| compound | symmetry | case | functional | E_surf [J m⁻²] |
|---|---|---|---|---|
| Al2Ru | I4/mmm, No. 139 | (100) slab, 15.6-Å-thick slab | PET-OMAD-S (machine-learned potential) | 2.5 |